Formula  Space group  System  Method  Remark  Result
anatase (titanium dioxide)  -  aluminum replacing titanium adjacent to fluorine replacing oxygen, charge 0, atom: Ti with 5 O at 1.83 to 1.98 Å and 1 F at 2.09 Å, 2.1 Å from the defect  r2SCAN meta-GGA  -  ground-state q_Bader(Ti) 2.32 e; defect-induced change in the Bader charge on titanium -0.01 e
Ge(100)(2×1) with two Br atoms per dimer (one on each Ge)  -  etch step (*Ge)2GeBr2 + HF(g) → (*Ge)GeBr2F + *GeH (HF breaking the Ge-Ge back bond; once the site has reacted with 1 Br2), 1.28 nm² cell  HSE06-D3(BJ)//r2SCAN+rVV10  not checked against measurements; a ligand bridges two atoms, which the equation doesn't show; includes the strain of a crowded layer; other bonds change too  reaction energy ΔEr (product relative to isolated reactants) 0.48 eV
(Mg, Si)-codoped w-Al0.75Sc0.25N with Mg on 2.08% and Si on 2.08% of cation sites  -  stress-free, one quasi-random Al34Sc12SiMgN48 cell  HSE06 hybrid DFT  not checked against measurements  lattice constant a 3.220 angstrom; c 5.006 angstrom
layered hexagonal (held flat) AlN with Sc on 27.1% of the cation sites  -  clamped to the wurtzite phase's (0001) plane at 0% biaxial strain, one quasi-random Al35Sc13N48 cell  r2SCAN+rVV10  -  average QTAIM atomic charge of Al 2.52 e; average QTAIM atomic charge of Sc 1.85 e; average QTAIM atomic charge of N -2.34 e
amorphous SiO2 with 4.1 Si-CH3 per nm²  -  etch step (*O)3Si(CH3) + HCl(g) → (*O)2SiCl(CH3) + *OH (HCl breaking the Si-O back bond), at the Si that starts bonded to O at 1.61, O at 1.64, O at 1.66 and C at 1.84 Å, whose 1.66 Å bond breaks, 1.45 nm² cell  HSE06-D3(BJ)//r2SCAN+rVV10  not checked against measurements; one patch of a glass that a learned potential made; one site of one small amorphous model  energy change on adsorption of the intact reactant (negative if bound) -0.40 eV; reaction energy at the most favourable site found (product relative to separated reactants) -1.23 eV
gaseous TiCl3(NHiPr)  -  -  PBE0-D3(BJ)  -  electric dipole moment 3.84 D; highest occupied molecular orbital eigenvalue, ε_HOMO -7.91 eV; calculated HOMO/LUMO gap, ΔEH-L 5.01 eV; zero-point energy (ZPE) 300.3 kJ/mol; molar entropy under standard conditions of pressure, 298 K 456 J/(mol K); harmonic frequency of the strongest IR band 502 cm⁻¹
Rh(PF3) adsorbed on the Rh (111) facet  -  -  rev-vdW-DF2  some starts fell apart, so it may be short-lived  net adsorbate charge (Bader partitioning of the electron density) -0.02 e; work function change upon adsorption at one adsorbate per 1.01 nm² 0.05 eV; highest-frequency harmonic mode of the adsorbate 819 cm⁻¹
silicon (Si)  -  substitutional manganese, charge +1, spin 1, about Td symmetry, nucleus: Mn with 4 Si at 2.48 to 2.49 Å, part of the defect and with the most spin  r2SCAN on HSE06 geometries  not checked against measurements; may be spin-contaminated  manganese-55 quadrupolar coupling constant 0.00 MHz
Cl-covered W(110) at a coverage of 4.7 Cl atoms/nm², starting from the clean surface  -  removal of one surface atom as W(g), 0.85 nm² cell  r2SCAN+rVV10  not checked against measurements; an upper bound  E_rem, lowest value among the sites found, any ligands sourced from the surface 9.37 eV
transition state of the gas-phase reaction HfCpCl3 + SiF(OH)(OSiH3)2 → Hf(OSiF(OSiH3)2)CpCl2 + HCl  -  singlet path; second reactant: a molecular model of a silanol beside a fluoride; surface modeled: silica  ωB97X-D3(BJ)  -  length of the forming H–Cl bond 1.40 angstrom; Mayer bond order (MBO) of the H–Cl bond being formed 0.71
Si0.5Ge0.5(100)-(2×1) slab whose dimer atoms each carry one H  -  O atom (in CH3O2; bonded to C, and to Si of the surface) of reacted HCOOH (turned into CH3O2 (with H from the slab, on Si)), coverage 0.82 per nm²  r2SCAN+rVV10  one random arrangement of the alloy; other products may be lower  O-C bond distance 1.42 angstrom; bond length between adsorbate O and surface Si 1.65 angstrom; height above the topmost non-hydrogen atom of the adsorbate-free surface 1.4 angstrom
a Si dangling bond (backed by two Si and one Ge) near the interface of HfO2/SiO2 on Si0.5Ge0.5(001) strained to Si  -  0.6 Å into the Si0.5Ge0.5 from interface 4, the lower (001) face of Si0.5Ge0.5 against SiO2  HSE06 hybrid DFT  one site in one model; one charge is only metastable; this method failed its lab check on Si and SiC  E(+1/0) − EV, with EV of Si0.5Ge0.5 -0.37 eV; thermodynamic transition level (+1/0), energy below the conduction band edge of Si0.5Ge0.5 1.11 eV; thermodynamic transition level ε(+1/0) relative to the valence band maximum of amorphous HfO2 3.37 eV; separation between the amorphous HfO2 conduction-band edge and the +1/0 trap level, EC − Et 2.19 eV; thermodynamic transition level ε(+1/0) relative to the valence band maximum of amorphous SiO2 3.92 eV; separation between the amorphous SiO2 conduction-band edge and the +1/0 trap level, EC − Et 3.55 eV
4H-SiC  P63mc  Be on C's site, 4H polytype, quasi-cubic (k) C site, charge -2, no free-carrier scattering, 1e20 defects/cm³, averaged over directions  PBEsol (partly with r2SCAN force constants) + T-matrix and Boltzmann transport  the same calculation in r2SCAN missed its lab check on dopants that give free carriers; the defect's scattering is probably a little low; the change in the bonds probably reaches beyond the atoms calculated  phonon thermal conductivity at 300 K with defect-induced force-constant changes but no mass difference 246 W/m-K
isolated Pd adatom on clean m-HfO2(-111)  -  unreacted with the surface  r2SCAN+rVV10  this method missed its lab check  energy required to remove the adatom from the surface to vacuum as a free atom 2.38 eV
elementary step SiH3CH3* + * → CH3* + SiH3* on Si-terminated CoSi2(111)  -  -  harmonic transition-state theory on optB88-vdW//rev-vdW-DF2  the same calculation in rev-vdW-DF2 missed its lab check on barriers  log10 of the rate constant of the forward reaction in s⁻¹ at 200 °C -7.2; log10 of the rate constant of the forward reaction in s⁻¹ at 300 °C -3.9; log10 of the rate constant of the forward reaction in s⁻¹ at 400 °C -1.6; common logarithm of the rate constant of the back reaction in s⁻¹ per site, at 300 °C and unit coverages -7.9; log10 of the reactive sticking probability at 300 °C -15.9
bare Cu(111)  -  HfI4 adsorbed, 0.88 nm² cell  r2SCAN+rVV10  -  minimum Hf(molecule)–Cu(surface) distance 2.39 angstrom; minimum I(molecule)–Cu(surface) distance 2.74 angstrom; maximum Hf-I bond strain in the molecule on adsorption 10 %; net Bader charge on the adsorbed molecule -0.05 e